Simulation summary

DFT-HSE06 gives I3RbSb2Sr4 (space group R-3m) a calculated minimum direct band gap of 1.95 eV. DFT-r2SCAN gives Cu2O11V4 (space group P-1) a net spin moment of 0.00 Bohr magnetons per atom. DFT-r2SCAN predicts that NaIn2 (space group F-43m) has a volumetric mass density of 4.89 g/cm³, a cohesive energy of 2.11 eV/atom and a N(EF) of 0.48 per eV per atom. DFT-r2SCAN predicts that GeNi4Si (space group P21/m) (without spin polarization) has a volumetric mass density of 8.35 g/cm³, a cohesive energy of 4.92 eV/atom and a N(EF) of 0.478 per eV per atom. DFT-HSE06 gives As2NaNiRb (space group Cmcm) a calculated minimum direct band gap of 1.52 eV. DFT-HSE06 predicts that Cl3NiTl (space group P63/mmc) has a calculated minimum direct band gap of 4.21 eV. r2SCAN+U predicts that F6NbV (space group P1) has a calculated minimum direct band gap of 0.81 eV. DFT-r2SCAN predicts that RbZnAs (space group P63/mmc) has a volumetric mass density of 4.41 g/cm³, a signed distance to the hull of all other phases (positive above) of -88 meV/atom and a cohesive energy of 2.27 eV/atom. DFT-PBEsol predicts that Li8Sb2Te (space group I4/mmm) has a volumetric mass density of 3.47 g/cm³. DFT-PBE predicts that Cr2LiNaS4 (space group Imma) has an atomic volume of 16.9 Å³ per atom. DFT-r2SCAN predicts that Li2PbPt (space group R3m) has a net spin moment of 0.00 Bohr magnetons per atom. DFT-r2SCAN predicts that PbTi3 (space group P63/mmc) (without spin polarization) has a volumetric mass density of 7.91 g/cm³, a cohesive energy of 4.33 eV/atom and a N(EF) of 1.10 per eV per atom. DFT-HSE06 gives PrSeS (space group P21/c) (remark: 4f levels left out) a calculated minimum direct band gap of 1.42 eV. DFT-r2SCAN predicts that Cs2H5Ru (space group Cm) has an atomic volume of 19.2 Å³ per atom. DFT-PBE gives Al2Fe15Lu2 (space group R-3m) a net spin moment of 1.43 Bohr magnetons per atom. r2SCAN+rVV10 gives Co3NaO6 (space group Cm) an atomic volume of 11.1 Å³ per atom. r2SCAN+rVV10 gives Eu2NO3P (space group Cmc21) a net spin moment of 2.00 Bohr magnetons per atom. r2SCAN+U predicts that Ni3Cr2O8 (space group R-3m) has a volumetric mass density of 4.96 g/cm³ and a N(EF) of 0.201 per eV per atom. r2SCAN+U fit to orders predicts that NiMn2Cl6 (space group P2/m) (transition: Curie) has a Curie–Weiss temperature ΘCW from exchange parameters fitted to magnetic orderings of -21 K. PBEsol+U+V predicts that CrGe2O6 (space group Amm2) (element: Cr) has an average linear-response Hubbard U of 7.58 eV, a mean linear-response V (metal–ligand) of 1.39 eV and a d character of the VBM (PBEsol+U+V) of 1 %. DFT-r2SCAN predicts that MnSi2V2 (space group P4/mbm) has a formation energy of -0.49 eV/atom. r2SCAN+U predicts that vanadium ferrite (Fe2VO4) (space group Cm) has an atomic volume of 10.8 Å³ per atom. DFT-HSE06 predicts that NNbS4 (space group P-1) has a calculated bandgap of 1.64 eV. DFT-r2SCAN gives As2FeGe (space group I-42d) an atomic volume of 22.2 Å³ per atom.